Simulation summary

Calculations on Sc4As2S3 (C2) with r²SCAN+rVV10 yield a calculated density of 3.76 g/cm³, an energy above the convex hull of competing phases of 19 meV per atom, an atomization energy per atom of 5.51 eV per atom and an electronic DOS g(EF) of 0.06 per eV per atom.